Calculations on SrLaRu₂Pb₂ [P4mm] with GGA-PBEsol yield a second-order elastic constant C44 of 10.83 GPa, a VRH Poisson's ratio of 0.314, a longitudinal sound velocity v_l (polycrystalline) of 3.143 km s⁻¹, a polycrystalline transverse sound velocity of 1.638 km s⁻¹ and a Debye characteristic temperature from elastic data of 184.9 K.
Calculations on ZrTa₆Nb₂ [P3̄m1] with PET-OMat-S (machine-learned potential) yield a second-order elastic constant C44 of 31.75 GPa, a VRH Poisson's ratio of 0.416, a longitudinal sound velocity v_l (polycrystalline) of 3.835 km s⁻¹, a polycrystalline transverse sound velocity of 1.454 km s⁻¹ and a Debye characteristic temperature from elastic data of 184.8 K.
With SevenNet-l3i5 (machine-learned potential), we obtain for La₃Mg₄Y [P4/mmm] a second-order elastic constant C44 of 20.57 GPa and a VRH Poisson's ratio of 0.376.
Calculations on MgPd₄Zn₄ [I4/mmm] with PET-OMat-S (machine-learned potential) yield a second-order elastic constant C44 of 61.70 GPa, a VRH Poisson's ratio of 0.340, a longitudinal sound velocity v_l (polycrystalline) of 4.409 km s⁻¹, a polycrystalline transverse sound velocity of 2.174 km s⁻¹ and a Debye characteristic temperature from elastic data of 294.7 K.
With PET-OMat-S (machine-learned potential), we obtain for Pt₄HgCu₅ [P4/mmm] a second-order elastic constant C44 of 58.26 GPa, a VRH Poisson's ratio of 0.365, a longitudinal sound velocity v_l (polycrystalline) of 3.813 km s⁻¹, a polycrystalline transverse sound velocity of 1.756 km s⁻¹ and a Debye characteristic temperature from elastic data of 242.4 K.
With MACE-MPA-0 (machine-learned potential), we obtain for Zr2Fe2In [P4/mbm] a second-order elastic constant C44 of 65.47 GPa, a VRH Poisson's ratio of 0.276, a longitudinal sound velocity v_l (polycrystalline) of 4.455 km s⁻¹, a polycrystalline transverse sound velocity of 2.478 km s⁻¹ and a Debye characteristic temperature from elastic data of 316.9 K.
With SevenNet-l3i5 (machine-learned potential), we obtain for Mg₂Sc₃AlO₈ [R3̄m] a second-order elastic constant C44 of 66.24 GPa, a VRH Poisson's ratio of 0.286, a longitudinal sound velocity v_l (polycrystalline) of 8.349 km s⁻¹, a polycrystalline transverse sound velocity of 4.571 km s⁻¹ and a Debye characteristic temperature from elastic data of 669.7 K.
With MACE-MPA-0 (machine-learned potential), we obtain for scheelite-type PbWO4 [I41/a] a second-order elastic constant C44 of 17.06 GPa, a VRH Poisson's ratio of 0.381, a longitudinal sound velocity v_l (polycrystalline) of 3.529 km s⁻¹, a polycrystalline transverse sound velocity of 1.548 km s⁻¹ and a Debye characteristic temperature from elastic data of 207.0 K.
With MACE-MPA-0 (machine-learned potential), we obtain for ScPt₂Zn₂ [P4/mmm] a second-order elastic constant C44 of 40.55 GPa, a VRH Poisson's ratio of 0.374, a longitudinal sound velocity v_l (polycrystalline) of 3.715 km s⁻¹, a polycrystalline transverse sound velocity of 1.667 km s⁻¹ and a Debye characteristic temperature from elastic data of 217.3 K.
With MACE-MPA-0 (machine-learned potential), we obtain for TaCu₂ [I4/mmm] a second-order elastic constant C44 of 97.12 GPa, a VRH Poisson's ratio of 0.334, a longitudinal sound velocity v_l (polycrystalline) of 4.325 km s⁻¹, a polycrystalline transverse sound velocity of 2.159 km s⁻¹ and a Debye characteristic temperature from elastic data of 298.8 K.
With rev-vdW-DF2, we obtain for TiMoS₂Te₂ [P6̄m2] a second-order elastic constant C44 of 12.46 GPa and a VRH Poisson's ratio of 0.286.
Calculations on NiMoF₆ [R3̄] with GGA-PBEsol yield a second-order elastic constant C44 of 43.28 GPa, a largest atomic spin magnetic moment of 1.514 μB, a VRH Poisson's ratio of 0.170, a longitudinal sound velocity v_l (polycrystalline) of 3.936 km s⁻¹, a polycrystalline transverse sound velocity of 2.482 km s⁻¹ and a Debye characteristic temperature from elastic data of 348.6 K.
With vdW-DF-C09, we obtain for LiNbIrIn [F4̄3m] a second-order elastic constant C44 of 107.2 GPa, a VRH Poisson's ratio of 0.308, a longitudinal sound velocity v_l (polycrystalline) of 5.124 km s⁻¹, a polycrystalline transverse sound velocity of 2.699 km s⁻¹ and a Debye characteristic temperature from elastic data of 358.5 K.
With SevenNet-0 (machine-learned potential), we obtain for Ni₅Co₂Sn [I4/mmm] a second-order elastic constant C44 of 70.20 GPa, a VRH Poisson's ratio of 0.371, a longitudinal sound velocity v_l (polycrystalline) of 5.236 km s⁻¹, a polycrystalline transverse sound velocity of 2.371 km s⁻¹ and a Debye characteristic temperature from elastic data of 348.0 K.
With MACE-MPA-0 (machine-learned potential), we obtain for CuGaSiTe₄ [I4̄] (at the lattice parameters of CuInSiTe₄) a second-order elastic constant C44 of 20.64 GPa, a VRH Poisson's ratio of 0.200, a longitudinal sound velocity v_l (polycrystalline) of 2.908 km s⁻¹, a polycrystalline transverse sound velocity of 1.780 km s⁻¹ and a Debye characteristic temperature from elastic data of 183.8 K.
With MACE-MPA-0 (machine-learned potential), we obtain for ScOF [R3̄m] a second-order elastic constant C44 of 119.7 GPa, a VRH Poisson's ratio of 0.286, a longitudinal sound velocity v_l (polycrystalline) of 7.753 km s⁻¹, a polycrystalline transverse sound velocity of 4.247 km s⁻¹ and a Debye characteristic temperature from elastic data of 632.0 K.